Simulation summary

r2SCAN predicts that trigonal ordered Ga<sub>0.5</sub>Al<sub>0.5</sub>As<sub>0.5</sub>Sb<sub>0.5</sub> in P3m1, #156 (remark: doubtful: it includes the strain energy of another functional's geometry) has an enthalpy of formation of -0.37 eV per atom.